Crystal, Space group, Case, Functional, Remark, Average electron effective mass [m₀]
CdI₂, -, "2D sheet, under an in-plane biaxial strain of +2%", LDA, -, 0.43
BaSrHf2O6, P4/mmm, +2.25% shear strain between [001] and [110], PBE, doubtful: the result may have an error that comes from the set-up or the analysis, 0.49